Within HSE06 on r2SCAN geometries, 4H-SiC (P63mc) doped with titanium to 1.3×10²¹ cm⁻³ (2.78% of the silicon sites) (neutral dopant in a periodic supercell, quasi-cubic site with 4 C neighbors, undoped r2SCAN lattice parameters, 3m site symmetry, without SOC) (remark: not checked against measurements; another form is close in energy, and other methods may prefer it) is found to have a centroid of the second-lowest Ti d resonance in the conduction band, measured from the valence band maximum of 3.82 eV, a bottom of the second-lowest titanium d level in the conduction band above the valence band edge of 3.49 eV, an E_top of the second-lowest Ti d conduction-band level − E_VBM of 4.09 eV, an occupancy of the next-lowest Ti d level in the conduction band of 0.0 % and an on-site Ti contribution to the second-lowest Ti d state in the conduction band of 64 %.

Within optB86b-vdW on r2SCAN geometries, vacancy-mediated In diffusion in titanium disilicide (No. 63) (Si-site substitution plus Si vacancy, a < c < b cell convention) (remark: not checked against measurements; activation energies built on it missed their lab check) is found to have an energy barrier for migration parallel to [100] of 0.71 eV, an upper-bound migration barrier for diffusion in the (010) plane of 0.73 eV, an upper limit on the migration energy for diffusion in all three dimensions of 2.21 eV and an energy of the highest solute–vacancy exchange transition state above the lowest-energy solute–vacancy pair of 0.26 eV.